compound, symmetry, case, method, remark, result
rhombohedral Lu₂TlC, R3̄m, -, r²SCAN, -, computed electronic band gap 0.00 eV
hexagonal SnNbS₂, P6₃/mmc, -, r2SCAN+rVV10, -, formation energy from the elements -1.01 eV per atom
Be5Si2N6, C222, -, HSE06, -, formation energy from the elements -1.19 eV per atom
ZrNb9, P4/m, (210) surface, r²SCAN, -, workfunction 4.21 eV
trigonal CaY₄ReIr₂AlH₂₄(0001) surface, P3m1, -, r²SCAN, may be polar, surface energy σ 0.85 J/m²
rhombohedral ZnHfO₃, R3̄c, -, HSE06, -, computed electronic band gap 5.28 eV
Ru2NbGe, Fm-3m, (211) surface, GGA-PBEsol, -, surface energy σ 1.71 J/m²
orthorhombic TiSn₂O₄, Pbam, -, r2SCAN+rVV10, -, modulus of rigidity 23.3 GPa; elastic modulus (E) 62.8 GPa
orthorhombic CuNi₃O₆(130) surface, Cmmm, -, r²SCAN, -, surface energy σ 1.70 J/m²
Sr8Mg2NiPt, Imm2, -, r²SCAN, the magnetic order is undecided, largest atomic magnetic moment 0.11 μ_B; net magnetization 0.02 T; magnitude of the spin polarization at the Fermi level 26 %
cubic TaFeRuIn, F4̄3m, -, r²SCAN, -, formation energy from the elements -0.12 eV per atom
LiPd2Cu2, Amm2, -, r²SCAN, -, r2SCAN electron-phonon resistivity at 300 K in the lowest-resistivity direction 4.03 micro-ohm cm
tetragonal Ag₄Au₄Cd, I4/mmm, -, r²SCAN, -, atomic volume 17.6 Å³/atom
gamma-MnS, P63mc, -, HSE06, -, "computed smallest direct band-gap energy Eg,dir 3.99 eV"
AlSiS, R-3m, orbitals: Al S Si, r2SCAN+D4, -, exfoliation energy 13.2 meV/Å^2; proportion of aluminum s states at the top of the valence band of a free-standing single layer 0.00 %; Al p contribution to the monolayer valence band maximum 2 %; proportion of sulfur s states at the top of the valence band of a free-standing single layer 0.00 %; S p contribution to the monolayer valence band maximum 0.00 %; proportion of silicon s states at the top of the valence band of a free-standing single layer 0.00 %
hexagonal KAg₃Au₂, P6/mmm, spin-orbit: if heavy, "the Boltzmann equation for a metal (r2SCAN, scaled by Ziman's formula, with PBEsol's spin-orbit correction)", -, "Ziman resistivity ρe-ph at T = 77 K (r²SCAN plus SOC correction, if any) 2.00 micro-ohm cm"
hexagonal Zr₂CN, P6₃/mmc, -, GGA-PBEsol, -, theoretical density 7.05 g/cm^3; energy above the lowest-energy combination of other phases 39 meV per atom; D(EF) 0.16 per eV per atom
Sb(BO3)(TeO3), P3, -, r2SCAN+rVV10, -, modulus of rigidity 48 GPa; elastic modulus (E) 118 GPa
hexagonal CaGa₂, P6/mmm, -, GGA-PBEsol, -, bulk modulus B 41 GPa
Hf4NbRhBi2, I4/mcm, -, "Meep, on r2SCAN", -, contrast of the reticle's dense line/space pattern 93.5 %; two-pitch best-focus delta of the mask 6.2 nm
rhombohedral Li₂Pd, R3̄m, -, rev-vdW-DF2, -, formation energy from the elements -0.28 eV per atom
orthorhombic Y₂TeS₂, Immm, -, r²SCAN, -, formation energy from the elements -2.18 eV per atom
tetragonal Cd₂GeTe₄, I4̄, "temperature: 300, mass of: Cd, mass: 200.6", "Boltzmann equation in r2SCAN+rVV10, with Cd's mass set to 200.6", -, "wave-like tunneling fraction of the lattice thermal conductivity at 300 K from the Boltzmann transport equation in r2SCAN with the mass of one element altered 1.82 %; Γ_4ph/Γ_total of heat-carrying phonons at 300 K (r2SCAN, BTE, mass of one element changed) 12.5 %; phonon mean free path at 50% cumulative lattice thermal conductivity at 300 K (BTE, r2SCAN, one element's mass changed) 67.6 nm; r2SCAN phonon thermal conductivity in the a direction at 300 K from Boltzmann transport theory with one element's mass artificially altered 2.53 W/mK; κl,b (300 K, BTE, r2SCAN, mass substitution on one element) 2.53 W/mK; c-axis lattice thermal conductivity at 300 K from the Boltzmann transport equation in r2SCAN with the atomic mass of one element altered 1.41 W/mK"
tetragonal In₂Si₂O₇ (indium disilicate), P4₁2₁2, -, r²SCAN, -, "computed smallest direct band-gap energy Eg,dir 3.63 eV"